Computed values

| Formula | Space group | Case | Functional | Remark | Result |
|---|---|---|---|---|---|
| TaGeAs | P3₂12, #153 | - | LDA | - | E_form -0.24 eV per atom |
| ordered GaP₀.₂As₀.₂Sb₀.₆ | R3m, #160 | -0.8% biaxial strain in the (10-10) plane | PBEsol | - | energy relative to the unstrained structure 1.147 meV/atom; average of the two in-plane principal stresses (tension taken as positive) -0.924 GPa |
| ordered Sr₂AsCl₀.₅Br₀.₅ | P2/m, #10 | - | WC | doubtful: it includes the strain energy of another functional's geometry | E_form -1.67 eV per atom |
| CuC₂NH₂I | P1̄, #2 | - | r2SCAN+D3(BJ) | - | average volume per atom 14.8 Å3/atom |